Calculated properties

NaCl-type CdSe was studied in DFT (PBE), where its bulk modulus B0 equals 60 GPa. As measured, it has a bulk modulus of 74 GPa (6-coordinate, high-pressure phase).